Computed values

crystal & space group & case & method & remark & result \\
\hline
a-HfO$_{2}$ on monolayer WSe$_{2}$ & - & O atom (bonded to 4 Hf at 2.13 to 2.35 Å; 2.1 Å from the defect's centre; 6.3 Å into the amorphous HfO2 from the interface) at an O vacancy (charge +2; 4.2 Å into the amorphous HfO2 from the interface) in a stack & HSE06 ΔSCF on HSE06+D3(BJ) geometries & atoms' shifts narrowly missed their lab check; one small model of the interface; atoms move off their sites & O 1s BE shift vs. the same atom without the defect 0.57 eV \\
amorphous Al$_{2}$O$_{3}$ film on amorphous InGa$_{3}$Zn$_{2}$O$_{8}$ & - & O atom (bonded to 3 Al at 1.79 to 1.86 Å; 1.2 Å into the amorphous Al2O3 from the interface) in a stack & r²SCAN ΔSCF on HSE06 geometries & atoms' shifts narrowly missed their lab check; one small model of the interface & core-level shift (CLS) of O 1s from its mean binding energy at interior sites of the amorphous Al$_{2}$O$_{3}$ 0.30 eV \\
SiO$_{2}$/Si(001) system with nitrogen incorporation & - & O atom (bonded to 2 Si at 1.61 to 1.63 Å with an angle of 142°; 2.1 Å from the defect's centre; 5.5 Å into the amorphous SiO2 from the other interface) at a Si dangling bond (backed by three O) with added Cl (charge 0; 5.7 Å into the amorphous SiO2 from the interface) in a stack & r²SCAN ΔSCF on HSE06 geometries & atoms' shifts narrowly missed their lab check; one small model of the interface & O 1s BE shift vs. the same atom without the defect 0.30 eV \\
a-InGaZnO (In:Ga:Zn = 1:2:1) & - & O atom (of those within 4 Å) whose 1s level changes most at an O vacancy (charge 0) & r²SCAN ΔSCF & not checked against measurements; a learned potential made the glass; some sites include a lasting rearrangement of the glass & O 1s core-level shift (CLS) averaged over 32 sites and referenced to the mean O binding energy in the defect-free film -0.12 eV; O 1s chemical shift with respect to the average O 1s binding energy in the defect-free film, lowest of 32 sites -1.14 eV; XPS binding-energy shift of O 1s from the oxygen average in the defect-free film (highest value among 32 sites) 0.63 eV; O 1s ΔBE spread (1σ over 32 sites) 0.47 eV; ΔE$_{B}$(O 1s) averaged over the 7 sites with a first coordination shell of 2 Ga and 1 Zn, measured from the mean O value in the film without defects 0.14 eV; ΔE$_{B}$(O 1s) averaged over the 3 sites with a first coordination shell of 2 In and 1 Ga, measured from the mean O value in the film without defects -0.39 eV \\
orthorhombic HfO2(100) on amorphous SiO2 & - & O atom (bonded to 1 H at 0.96 Å, 1 Si at 1.67 Å and 1 Hf at 2.30 Å; bonded to the added H; 0.9 Å into the amorphous SiO2 from the interface) at interstitial H (charge +1; 1.4 Å into the amorphous SiO2 from the interface) in a stack & HSE06 ΔSCF & atoms' shifts narrowly missed their lab check; one small model of the interface; includes this model's interface dipole & O 1s core-level shift vs. the average line in pristine orthorhombic HfO$_{2}$ 3.03 eV \\
a-InGaZnO (In:Ga:Zn = 2:1:1) & - & O atom (neighbours Ga at 1.84 Å (which has 5 O), In at 2.11 Å (6 O), In at 2.30 Å (6 O), In at 2.39 Å (5 O); 2.74 Å from the defect) at interstitial H (charge -1; as H on metal; nearest metals In at 1.8 Å, Ga at 1.9 Å, Ga at 2.7 Å, Ga at 3.2 Å and In at 3.2 Å) & HSE06 ΔSCF on r²SCAN geometries & not checked against measurements; a learned potential made the glass; the structure isn't a minimum in HSE06; usually not the lowest form at this charge; includes a lasting rearrangement of the glass; without the cell's charged background, about 0.2 eV higher per unit of positive charge & O 1s XPS binding energy shift vs. the mean over O atoms in the defect-free film -0.27 eV \\
amorphous In-Ga-Zn oxide (In:Ga:Zn = 1:4:1) & - & O atom (neighbours Ga at 1.83 Å (which has 4 O), Ga at 1.97 Å (5 O), In at 2.16 Å (5 O); 3.82 Å from the defect) at an O vacancy (charge 0; the missing O was bonded to 1 Ga and 2 Zn; nearest metals Zn at 1.5 Å, Ga at 1.7 Å, Zn at 1.9 Å, Ga at 3.2 Å and In at 3.6 Å) & LAK ΔSCF on r²SCAN geometries & not checked against measurements; a learned potential made the glass; includes a lasting rearrangement of the glass & O 1s XPS binding energy shift vs. the mean over O atoms in the defect-free film -0.22 eV \\
amorphous HfO$_{2}$ film on amorphous Al$_{2}$O$_{3}$ & - & O atom (bonded to 3 Al at 1.74 to 1.85 Å; 2.4 Å from the defect's centre; 3.0 Å into the amorphous Al2O3 from the interface) at an O vacancy (charge 0; 1.9 Å into the amorphous Al2O3 from the interface) in a stack & HSE06 ΔSCF & atoms' shifts narrowly missed their lab check; one small model of the interface & O 1s core-electron binding energy shift (ΔCEBE), zeroed at the interior average of the amorphous Al$_{2}$O$_{3}$ film without the defect -0.03 eV \\
β-Si3N4(0001) with 6.0 NH2 and 6.0 NH per nm² & - & O atom (in a molecule with no bond to the surface; bonded to H and C; accepting an H bond from N, donating an H bond to N) of intact adsorbed tBuCOOH, coverage 0.67 per nm² & r²SCAN ΔSCF on r²SCAN+rVV10 geometries & not checked against measurements & core-level O 1s binding-energy shift (relative to O bonded to H and C in gaseous tBuCOOH) -3.20 eV; initial-state part of the O 1s shift (relative to O bonded to H and C in gaseous tBuCOOH) -1.62 eV; final-state (screening) part of the O 1s shift (relative to O bonded to H and C in gaseous tBuCOOH) -1.58 eV \\
amorphous Ga-Zn oxide (Ga:Zn = 1:5) & - & O atom (neighbours Ga at 1.81 Å (which has 4 O), Zn at 1.87 Å (4 O), Zn at 1.91 Å (4 O); 3.98 Å from the defect) at an O vacancy holding one H (charge +1; as H on metal; the missing O was bonded to 4 Zn; nearest metals Zn at 1.6 Å, Zn at 2.0 Å, Zn at 2.1 Å, Zn at 2.9 Å and Zn at 3.5 Å) & r²SCAN ΔSCF & not checked against measurements; a learned potential made the glass; without the cell's charged background, about 0.2 eV higher per unit of positive charge & O 1s XPS binding energy shift vs. the mean over O atoms in the defect-free film -0.06 eV \\
SiO$_{2}$/4H-SiC structure with polar interfaces & - & O atom (bonded to 3 Si at 1.80 to 1.90 Å; 2.6 Å from the defect's centre; 0.4 Å into the 4H-SiC from the interface at the C face (000-1) of 4H-SiC) at a Si vacancy (charge +1; spin moment 1 μB; 1.4 Å into the 4H-SiC from the interface at the C face (000-1) of 4H-SiC) in a stack & PBEsol ΔSCF on HSE06 geometries & atoms' shifts narrowly missed their lab check; one small model of the interface; the mean of any spin-split line; atoms move off their sites; includes this model's interface dipole & O 1s core-electron binding energy shift (ΔCEBE), zeroed at the interior average of the amorphous SiO$_{2}$ film without the defect 1.32 eV \\
a-InGaZnO (In:Ga:Zn = 1:1:2) & - & O atom (of those within 4 Å) whose 1s level changes most at interstitial H (charge -1) & r²SCAN ΔSCF & not checked against measurements; a learned potential made the glass; without the cell's charged background, about 0.2 eV higher per unit of positive charge; some sites include a lasting rearrangement of the glass; most sites probably have a lower form & O 1s core-level shift (CLS) averaged over 33 sites and referenced to the mean O binding energy in the defect-free film -0.29 eV; O 1s chemical shift with respect to the average O 1s binding energy in the defect-free film, lowest of 33 sites -1.04 eV; XPS binding-energy shift of O 1s from the oxygen average in the defect-free film (highest value among 33 sites) 0.45 eV; ΔE$_{B}$(O 1s) averaged over the 4 sites with a first coordination shell of 2 In and 1 Ga, measured from the mean O value in the film without defects -0.53 eV; O 1s core-level shift (CLS) averaged over the 3 sites with 2 In, 1 Ga and 1 Zn as bonded neighbours, referenced to the mean O binding energy in the defect-free film -0.36 eV \\
rock-salt MgO & - & Ga–B complex (GaMg–BMg), charge 0, atom: O with 1 B at 1.38 Å and 3 Mg at 2.02 to 2.25 Å, 1.4 Å from the defect & r²SCAN ΔSCF & such values missed their lab check & O 1s BE shift vs. pristine crystal 1.01 eV; O 1s initial-state CLS vs. defect-free bulk 1.17 eV; final-state relaxation contribution to the O 1s BE shift from the perfect-lattice value -0.16 eV \\
amorphous Al$_{2}$O$_{3}$ film on amorphous InGaZn$_{4}$O$_{7}$ & - & O atom (bonded to 3 Zn at 1.96 to 2.04 Å and 1 In at 2.14 Å; 2.9 Å from the defect's centre; 2.8 Å into the amorphous InGaZn4O7 from the interface) at an O vacancy with added N (charge 0; spin moment 1 μB; 2.2 Å into the amorphous InGaZn4O7 from the interface) in a stack & HSE06 ΔSCF & atoms' shifts narrowly missed their lab check; one small model of the interface; the mean of any spin-split line & O 1s BE shift vs. the same atom without the defect -0.03 eV \\
a-InZnO (In:Zn = 2:1) & - & random atom, in the absence of defects & r²SCAN ΔSCF & not checked against measurements; a learned potential made the glass & O 1s core-level shift (CLS) averaged over 64 sites and referenced to the mean O binding energy in the defect-free film 0.00 eV; O 1s chemical shift with respect to the average O 1s binding energy in the defect-free film, lowest of 64 sites -0.65 eV; XPS binding-energy shift of O 1s from the oxygen average in the defect-free film (highest value among 64 sites) 0.65 eV; O 1s ΔBE spread (1σ over 64 sites) 0.31 eV; ΔE$_{B}$(O 1s) averaged over the 4 sites with a first coordination shell of 2 In and 1 Zn, measured from the mean O value in the film without defects -0.30 eV; ΔE$_{B}$(O 1s) averaged over the 9 sites with a first coordination shell of 2 In and 2 Zn, measured from the mean O value in the film without defects 0.06 eV \\
aminated (001)-oriented monoclinic HfO$_{2}$ with surface densities of 3.8 nm⁻² for bridging NH$_{2}$ and 3.8 nm⁻² for bridging OH & - & O atom (bonded to O, and to Hf of the surface; accepting an H bond from N) of intact adsorbed O3, 0.95 nm⁻² coverage & r²SCAN ΔSCF on r²SCAN+rVV10 geometries & not checked against measurements; the surface is metastable, as it has a lower form; at best metastable, as a reacted form is lower; a bond of the surface opens & ΔBE(O 1s) vs. O bonded to O in O$_{3}$(g) -5.94 eV; O 1s initial-state shift vs O bound to O in gaseous O$_{3}$ -3.56 eV; screening contribution to the O 1s binding energy shift vs. O bonded to O in gaseous O$_{3}$ -2.38 eV \\
a-InGaZnO (In:Ga:Zn = 3:2:1) & - & O atom (neighbours Zn at 2.02 Å (which has 4 O), Zn at 2.08 Å (4 O), In at 2.13 Å (5 O), In at 2.44 Å (6 O), In at 2.45 Å (5 O); 2.45 Å from the defect) at interstitial H (charge -1; as H on metal; nearest metals In at 1.9 Å, In at 1.9 Å, Zn at 2.3 Å, In at 2.7 Å and Ga at 3.3 Å) & LAK ΔSCF on r²SCAN geometries & not checked against measurements; a learned potential made the glass; usually not the lowest form at this charge; without the cell's charged background, about 0.2 eV higher per unit of positive charge & O 1s XPS binding energy shift vs. the mean over O atoms in the defect-free film -0.49 eV \\
amorphous Al$_{2}$O$_{3}$ film on a β-Ga$_{2}$O$_{3}$(-201) substrate & - & O atom (bonded to 3 Ga at 1.87 to 1.99 Å; 2.9 Å from the defect's centre; 3.1 Å into the β-Ga2O3 from the interface) at an O vacancy (charge +2; 3.1 Å into the β-Ga2O3 from the interface) in a stack & HSE06 ΔSCF & atoms' shifts narrowly missed their lab check; one small model of the interface; the glass has partly ordered & O 1s binding-energy shift (ΔE$_{B}$) with respect to the average line in the β-Ga$_{2}$O$_{3}$ without the defect 0.72 eV \\
HfO$_{2}$ with an interfacial layer of SiO$_{2}$ on Si$_{0.75}$Ge$_{0.25}$(001) strained to match silicon & - & O atom (bonded to 2 Si at 1.66 to 1.67 Å with an angle of 166°; 3.3 Å from the defect's centre; 2.8 Å into the amorphous SiO2 from the Si0.75Ge0.25/SiO2 interface at the channel's lower face) at a Si dangling bond (backed by two Ge and one Si) with Sb in place of the Si (charge 0; 0.2 Å into the Si0.75Ge0.25 from the Si0.75Ge0.25/SiO2 interface at the channel's lower face) in a stack & PBEsol ΔSCF on HSE06 geometries & atoms' shifts narrowly missed their lab check; one small model of the interface; the alloy is an ordered stand-in & O 1s BE shift vs. the same atom without the defect -0.14 eV; initial-state contribution to the O 1s core-level shift relative to the same atom without the defect -0.01 eV; final-state contribution to the O 1s core-level shift relative to the same atom without the defect -0.13 eV \\
Al2O3 on GaN(0001) & - & O atom (bonded to 3 Al at 1.74 to 1.83 Å; 3.4 Å from the defect's centre; 1.4 Å into the amorphous Al2O3 from the interface at the N face (000-1) of GaN) at an N dangling bond (backed by three Ga) with O in place of the N (charge 0; 1.2 Å into the GaN from the interface at the N face (000-1) of GaN) in a stack & HSE06 ΔSCF & atoms' shifts narrowly missed their lab check; one small model of the interface; the glass has partly ordered & O 1s BE shift vs. the same atom without the defect -0.07 eV \\
alpha-Al$_{2}$O$_{3}$ & R-3c & Hf–Hf complex (HfAl–HfAl), charge -2, atom: O with 2 Al at 1.72 to 1.84 Å and 2 Hf at 2.02 Å, 2.0 Å from the defect & HSE06 ΔSCF on r²SCAN geometries & such values missed their lab check & O 1s BE shift vs. pristine crystal -1.48 eV \\
amorphous Al$_{2}$O$_{3}$ film on amorphous SiO$_{2}$ & - & O atom (bonded to 3 Al at 1.77 to 1.86 Å; 2.4 Å from the defect's centre; 2.9 Å into the amorphous Al2O3 from the interface) at an O vacancy (charge -2; 5.2 Å into the amorphous Al2O3 from the interface) in a stack & PBEsol ΔSCF on HSE06 geometries & atoms' shifts narrowly missed their lab check; one small model of the interface & O 1s BE shift vs. the same atom without the defect -0.80 eV; initial-state contribution to the O 1s core-level shift relative to the same atom without the defect -0.61 eV; final-state contribution to the O 1s core-level shift relative to the same atom without the defect -0.19 eV \\
a-InZnO (In:Zn = 5:1) & - & O atom (neighbours In at 2.17 Å (which has 4 O), In at 2.18 Å (5 O), In at 2.19 Å (6 O), In at 2.33 Å (6 O); 3.61 Å from the defect) at an O vacancy holding two H (charge 0; as two H on metals; the missing O was bonded to 2 In and 1 Zn; nearest metals Zn at 1.9 Å, In at 2.2 Å, In at 2.4 Å, Zn at 3.2 Å and In at 3.4 Å) & LAK ΔSCF on r²SCAN geometries & not checked against measurements; a learned potential made the glass; the structure isn't a minimum in HSE06 & O 1s XPS binding energy shift vs. the mean over O atoms in the defect-free film 0.13 eV \\
amorphous SiO2 on amorphous InGaZnO4 (model 2) & - & O atom (bonded to 1 H at 0.98 Å and 1 Si at 1.66 Å with an angle of 115°; bonded to the added H; 0.4 Å into the amorphous InGaZnO4 from the interface) at an O vacancy with added 2 H (charge +4; 0.2 Å into the amorphous SiO2 from the interface) in a stack & PBEsol ΔSCF on HSE06 geometries & atoms' shifts narrowly missed their lab check; one small model of the interface; atoms move off their sites; the passivant doesn't stay bonded at the defect & O 1s core-electron binding energy shift (ΔCEBE), zeroed at the interior average of the amorphous InGaZnO$_{4}$ film without the defect 3.64 eV; O 1s core-level shift in the initial-state approximation, relative to the average for atoms inside the amorphous InGaZnO$_{4}$ in the absence of the defect 2.25 eV; final-state contribution to the O 1s core-level shift relative to the mean line inside defect-free amorphous InGaZnO$_{4}$ 1.39 eV \\
amorphous In-Zn oxide (In:Zn = 1:3) & - & O atom (neighbours Zn at 1.92 Å (which has 4 O), Zn at 1.96 Å (3 O), In at 2.12 Å (5 O), Zn at 2.27 Å (3 O); 2.71 Å from the defect) at interstitial H (charge -1; as H on metal; nearest metals Zn at 1.6 Å, Zn at 1.7 Å, In at 3.0 Å, Zn at 3.0 Å and In at 3.1 Å) & HSE06 ΔSCF on r²SCAN geometries & not checked against measurements; a learned potential made the glass; the structure isn't a minimum in HSE06; usually not the lowest form at this charge; without the cell's charged background, about 0.2 eV higher per unit of positive charge & O 1s XPS binding energy shift vs. the mean over O atoms in the defect-free film -0.38 eV \\
amorphous In-Ga-Zn oxide (In:Ga:Zn = 2:1:3) & - & O atom (neighbours Zn at 2.00 Å (which has 4 O), In at 2.12 Å (5 O), In at 2.20 Å (4 O), Zn at 2.27 Å (5 O); 2.88 Å from the defect) at an O vacancy (charge 0; the missing O was bonded to 3 In and 1 Zn; nearest metals Zn at 1.9 Å, In at 1.9 Å, In at 2.1 Å, In at 2.3 Å and Ga at 3.3 Å) & LAK ΔSCF on r²SCAN geometries & not checked against measurements; a learned potential made the glass & O 1s XPS binding energy shift vs. the mean over O atoms in the defect-free film -0.76 eV \\
a-InGaZnO (In:Ga:Zn = 1:3:6) & - & O atom (of a hydroxyl; neighbours Zn at 1.96 Å (which has 5 O), Ga at 2.07 Å (4 O), Zn at 2.09 Å (4 O); H at 0.995 Å; 1.0 Å from the defect) at interstitial H (charge -1; as a hydroxyl; nearest metals Zn at 2.4 Å, In at 2.6 Å, Ga at 2.6 Å, Ga at 2.6 Å and Zn at 2.7 Å) & r²SCAN ΔSCF & a learned potential made the glass; metals trap two of the electrons, and in HSE06 such forms are almost never as stable as charge +1; without the cell's charged background, about 0.2 eV higher per unit of positive charge & O 1s XPS binding energy shift vs. the mean over O atoms in the defect-free film 0.86 eV \\
amorphous In-Zn oxide (In:Zn = 1:5) & - & O atom (neighbours Zn at 1.94 Å (which has 4 O), Zn at 1.95 Å (4 O), In at 2.11 Å (5 O); 3.9 Å from the defect) at an O vacancy (charge 0; the missing O was bonded to 1 In and 3 Zn; nearest metals Zn at 1.6 Å, Zn at 2.1 Å, Zn at 2.3 Å, In at 2.6 Å and Zn at 3.3 Å) & LAK ΔSCF on r²SCAN geometries & not checked against measurements; a learned potential made the glass & O 1s XPS binding energy shift vs. the mean over O atoms in the defect-free film -0.65 eV \\
a-InGaZnO (In:Ga:Zn = 2:3:1) & - & O atom (neighbours Ga at 1.83 Å (which has 4 O), Ga at 1.92 Å (5 O), In at 2.40 Å (6 O)), quenched sample no. 4, free of defects & HSE06 ΔSCF on r²SCAN geometries & not checked against measurements; a learned potential made the glass & O 1s XPS binding energy shift vs. the mean over O atoms in the defect-free film -0.27 eV \\
m-phase HfO$_{2}$(010) film between TiN(001) contacts with 3.7 added oxygen atoms per square nanometer & - & O atom (bonded to 1 Si at 1.69 Å and 3 Hf at 2.22 to 2.46 Å; bonded to the added Si; 4.3 Å into the monoclinic HfO2(010) from the electrode's outer plane) at Si on Hf's site (3.6 Å into the monoclinic HfO2(010) from the electrode's outer plane) in a stack & r²SCAN ΔSCF & atoms' shifts narrowly missed their lab check; one small model of the interface; includes a wider rearrangement of the stack; the shift's zero is unsure by a few tenths of an eV & BE(O 1s) − mean BE(O 1s in defect-free monoclinic HfO$_{2}$(010), 3–5.5 Å from the metal) 1.26 eV \\
monoclinic Ga$_{2}$O$_{3}$ & - & Hf–Ca complex (HfGa–CaGa), charge 0, on the Ga site with 6 O at 1.94 to 2.07 Å, atom: O with 2 Ga at 1.86 to 2.02 Å, 1 Hf at 2.09 Å and 1 Ca at 2.35 Å, 2.1 Å from the defect & r²SCAN ΔSCF & such values missed their lab check & O 1s core-level shift relative to the same site in the perfect crystal -0.07 eV; O 1s BE shift referenced to the mean over O sites in the pristine host 0.03 eV; initial-state contribution to the O 1s core-level shift relative to the same site in the perfect crystal -0.23 eV; screening contribution to the O 1s binding-energy shift with respect to the corresponding site in the pristine crystal 0.16 eV \\
hexagonal La$_{2}$O$_{3}$ & P-3m1 & Y–Si complex (YLa–SiLa), charge +1, atom: O with 1 Si at 1.68 Å, 1 Y at 2.28 Å and 2 La at 2.46 to 2.47 Å, 1.7 Å from the defect & HSE06 ΔSCF on r²SCAN geometries & such values missed their lab check & O 1s core-level shift relative to the same site in the perfect crystal 1.52 eV; O 1s BE shift referenced to the mean over O sites in the pristine host 1.65 eV \\